4H-carborundum, substitutional K on the Si site, 1×10²⁰ defects per cm³ on Si k sites of the 4H polytype, +1 charge state, 2 unpaired electrons each, excluding scattering by free carriers, orientationally averaged by HSE06 (partly with r2SCAN force constants) + T-matrix and Boltzmann transport (remark: the same calculation in r2SCAN missed its lab check on dopants that give free carriers; the defect's scattering is probably a little low; leaves out scattering by the defect's spin or reorientation; from a small supercell, whose images affect the defect strongly) -> lattice thermal conductivity suppression (1 − κ_L/κ_L,0) at room temperature 64 %, thermal resistivity increment ΔW (300 K) 3.8 m K/kW
third transition state in the aqueous cleavage of the Si-O bond of Si(OSiH3)2(O⁻)-OSiH3 (a cluster model of SiO2 in an alkali) by acid hydrolysis with H3O⁺, 3 further explicit waters, etchant at 1 mol/L, associative path; at this point: H transfer by ωB97M-V/SMD//B3LYP-D4 -> Wiberg bond index of the Si–O bond to the leaving group 0.43, q_IAO(central Si) 1.87 e, IAO partial charge of the leaving oxygen atom -0.90 e
(0001)-oriented β-Si3N4 with 6.0 NH2 and 6.0 NH surface species per nm², band of the O-C stretch of CH3 bonded to O (2 modes per cell) at the reacting site after the step N-H* + SiPh(OMe)3 → N-SiPh(OMe)2* + MeOH, 1.5 nm² surface cell by r2SCAN+rVV10 (remark: such values missed their lab check in r2SCAN+rVV10; the product may have lower forms) -> harmonic freq. (intensity-weighted avg.) 1089 cm^-1, harmonic frequency with H replaced by D 1109 cm^-1
neutral hydrolysis in water of the Y–O bond in the Y silicate cluster model Y(OH)2(H2O)–OSi(OH)3, hydrolysis in pure H₂O, 3 explicit waters in addition to the reactants by LC-ωPBE-D3(BJ)/SMD//B3LYP-D4 (remark: this method missed its lab check; the metal has fewer neighbors than in many solids, so may react far more easily than its film; the metal may hold too few waters; ωB97M-V's barriers on metals are below measured ones; forms with a further bridge, which can be much lower, were left out) -> activation free energy at 25 °C (largest rise from the reactants or any earlier minimum) 30.1 kJ/mol, log10(k_Eyring/s⁻¹) per bond at 25 °C in pure water 7.5
amorphous In-Ga oxide (In:Ga = 1:1), O atom (bonded to 2 In and 1 Ga; 3.70 Å from the defect) at interstitial H (charge -1; as a hydroxyl; nearest metals Ga at 2.6 Å, In at 2.6 Å, In at 2.6 Å, Ga at 3.1 Å and In at 3.2 Å) by r2SCAN (remark: not checked against measurements; a learned potential made the glass; it may ionize in a larger cell; metals trap two of the electrons, and in HSE06 such forms are almost never as stable as charge +1; includes a lasting rearrangement of the glass; without the cell's charged background, about 0.2 eV higher per unit of positive charge; with the core hole its sign may differ) -> initial-state O 1s core-level shift (CLS) from the mean O binding energy in the defect-free film -0.12 eV, ΔE_B(O 1s, initial state) with respect to the same site in the defect-free cell 0.09 eV
hafnium zirconate in Pc, O self-interstitial, overall spin moment 1 μB when the defect charge is -1, 0 μB when it is -2 by r2SCAN (remark: one charge is never the lowest (negative U); such barriers missed their lab check, and real ones can be far lower) -> ΔE_b for electron capture, q = -1 (classical, from potential energy curves along the configuration coordinate) 0.49 eV
anatase titanium(IV) oxide, N interstitial, at the global minimum of its migration energy profile by r2SCAN (remark: not checked against measurements) -> relaxation volume at charge -1, Fermi level at the top of the valence band 3.5 Å3, relaxation volume ΔV_rel of the -1 charge state, Fermi energy at the conduction band edge 4.1 Å3
amorphous In-Ga oxide (In:Ga = 2:1), O atom (bonded to 2 In and 1 Ga; 3.20 Å from the defect) at interstitial H (charge -1; as a hydroxyl; nearest metals In at 2.6 Å, In at 2.6 Å, In at 2.8 Å, In at 2.9 Å and In at 3.3 Å) by LAK on r2SCAN geometries (remark: such values missed their lab check; a learned potential made the glass; metals trap two of the electrons, and in HSE06 such forms are almost never as stable as charge +1) -> nuclear quadrupole coupling constant C_Q of ¹⁷O 5.47 MHz
monoclinic HfO2 in P21/c, Ba on Hf's site next to W on Hf's site, in its lowest form at each charge by r2SCAN (remark: its two charges lie on unlike sites or axes; not checked against measurements) -> (−1/−2) charge transition level above the VBM 3.32 eV, pressure coefficient of the (-1/-2) charge transition level with respect to the valence band edge -1 meV/GPa, pressure derivative of the (-1/-2) level depth below the conduction-band minimum 7 meV/GPa
the reaction Mo((CH3)3CN)(N(CH3)2)2* → Mo((CH3)3CN)(N(CH3)2)* + N(CH3)2* on Mo/N-terminated β-Mo2N(001) by harmonic transition-state theory on optB88-vdW//rev-vdW-DF2 (remark: the same calculation in rev-vdW-DF2 missed its lab check on barriers; the program warned about an electronic state; only an estimate, as no saddle converged) -> base-10 logarithm of the forward reaction rate constant in s⁻¹ at 200 °C 8.4, base-10 logarithm of the forward reaction rate constant in s⁻¹ at 300 °C 9.2, base-10 logarithm of the forward reaction rate constant in s⁻¹ at 400 °C 9.7, lg(k_rev/s⁻¹) at 300 °C, site-normalised, unit coverages 7.6
O_i near the a-Al2O3/a-InGaZn4O7 interface, 0.7 Å into the amorphous Al2O3 from interface 1, bonded to 1 Al + 3 Zn at charge +1, bonded to 1 Al + 1 Ga + 1 Zn at charge -2, Fermi level at the VBM of amorphous InGaZn4O7, against O2 molecules by HISS (remark: one site in one model; not converged with the cell's size; not checked against measurements) -> formation energy of the -2 charge state 4.67 eV
In-Zn-O in the amorphous phase (In:Zn at. ratio 5:1), O atom (bonded to 4 In; 3.28 Å from the defect) at interstitial H (charge -1; as H on metal; nearest metals In at 1.7 Å, In at 2.5 Å, In at 3.1 Å, In at 3.3 Å and In at 3.4 Å) by r2SCAN (remark: such values missed their lab check; a learned potential made the glass; usually not the lowest form at this charge; includes a lasting rearrangement of the glass) -> nuclear quadrupole coupling constant C_Q of ¹⁷O 1.66 MHz, quadrupolar asymmetry parameter η_Q 0.46